Calculated properties

TlAlF₄ (space group P4/mmm); r²SCAN; one-third of the trace of the high-frequency dielectric tensor 2.698; mean long-wavelength refractive index 1.643; double refraction (ne − no) -0.105
Pt₃Rh (space group Pm-3m); GGA-PBE (remark: doubtful: the average over energy may be far from the value at the Fermi level itself, and can even change the other way); electronic density of states near the Fermi level (within about 0.4 eV) 1.658 states/eV per atom
WMo₂S₃Se₃ (space group Cm), 2D slab, 2 layers thick; optB86b-vdW; calculated minimum vertical band gap 1.380 eV
MgHgS₂ (space group P4/mmm); GGA-PBE; mean atomic volume 20.0 Å3/atom
PbSe (space group Cmcm), sheet, 2 layers; PBE0@PBE; electron affinity χ 2.95 eV [measured: PbSe (Fm-3m): electron affinity 4.2 eV]
ZnSiO₃ (space group C2/m), N dopant on an O site (next to 2 Si and 1 Zn), 1 out of 18; GGA-PBE; total spin magnetic moment of the cell 1 μB; maximum local spin moment 0.570 μB
ZrTiSi2 (space group Pmn21), (100) surface, 3.7 Å film; GGA-PBE; electronic density of states near the Fermi level (within about 0.2 eV) 0.735 states/eV per atom
L12 Fe3Ga (space group Pm-3m), (111) surface, 6.2 Å film; GGA-PBEsol; surface energy σ 2.20 J m-2
VSi3C4 (space group P3m1), N substituting for C (site 4 of 4), 1 in 16; SevenNet-l3i5 (machine-learned potential); substitution energy E_sub -1.20 eV
Sc₂O₃, (0001)-cut slab, thickness ≈ 7 Å, Se substituted for the outermost O; rSCAN (remark: doubtful); work function 4.91 eV
Nb₂MoCN₂ (space group P-6m2), In dopant on a Mo site, 1 out of 4; r²SCAN; electronic density of states near the Fermi level (within about 0.4 eV) 0.355 states/eV per atom
Zn₃STe₂(100) (space group I-4m2), 6.3-Å-thick slab; SevenNet-l3i5 (machine-learned potential); surface energy σ 0.26 J m-2
Ru₃Sb (space group Pm-3m), neutral Ru-on-Sb antisite defect, Sb-rich limit, 32-atom supercell; GGA-PBE (remark: doubtful: it includes the strain energy of another functional's geometry); E_form -2.93 eV
rhombohedral Al₄C₃ (space group R-3m), N dopant on a C site (5-fold site), 1 out of 12; PBE0 (remark: doubtful); total spin magnetic moment of the cell 0.000 μB; maximum local spin moment 0.000 μB
PdAuSn₈ (space group C222); PET-OMAD-S (machine-learned potential); lowest optical phonon frequency at Γ (imaginary shown as negative) 37.39 cm^-1
Rb₂LiAu₃ (space group P-3m1); PET-MAD-S 1.6 (machine-learned potential); mean atomic volume 32.1 Å3/atom